Q: What does r²SCAN+rVV10 give for Pb2Fe2OS2F2 in I4/mmm (-3% biaxial strain in the (001) plane, other dimensions held) (remark: doubtful: the run may have ended in a false, metastable or unconverged electronic or spin state)?
A: The N(E) within ~0.2 eV of EF is 0.224 states/eV per atom and the spin polarisation in the vicinity of the Fermi level is -91.78 %.

Q: What does SCAN+rVV10 give for Y3CuZn3Si2 in P-62m, no. 189?
A: The N(E) within ~0.2 eV of EF is 0.252 states/eV per atom.

Q: What does HSEsol give for Mg2Pd3Sb in P-3m1 (-1.2% biaxial strain in the (0001) plane)?
A: The N(E) within ~0.2 eV of EF is 0.289 states/eV per atom, the total energy per atom referenced to zero strain is 3.423 meV per atom and the average in-plane stress (tensile positive) is -2.971 GPa.

Q: What does LDA give for rhombohedral LaFeO3 (-3% strain along [0001], no Poisson relaxation)?
A: The N(E) within ~0.2 eV of EF is 0.508 states/eV per atom, the spin polarisation in the vicinity of the Fermi level is -45.85 % and the maximum local spin moment is 3.352 μ_B.
Experiment gives unstrained LaFeO3 (Pnma) an ordered moment of 4.6 μB (for Fe).

Task: estimate the r²SCAN+rVV10 result for CoNi2Ag in R-3m, no. 166.
Answer: N(E) within ~0.2 eV of EF 0.979 states/eV per atom, mean Fermi velocity ⟨vF⟩ 3.689 10⁵ m/s, spin polarisation in the vicinity of the Fermi level -71.02 % and maximum local spin moment 2.045 μ_B

Task: estimate the PBEsol result for VNb4 in C2/m, no. 12.
Answer: N(E) within ~0.2 eV of EF 1.525 states/eV per atom

Task: estimate the r²SCAN result for CaAlF6 in Fm-3m (-0.75% uniaxial strain along [111]).
Answer: N(E) within ~0.2 eV of EF 1.401 states/eV per atom, total energy per atom referenced to zero strain 0.049 meV per atom and axial stress under uniaxial loading (tensile positive) -0.141 GPa

Q: What does HISS give for Ti3Sn in I4/mmm, no. 139?
A: The N(E) within ~0.2 eV of EF is 0.690 states/eV per atom and the mean Fermi velocity ⟨vF⟩ is 3.193 10⁵ m/s.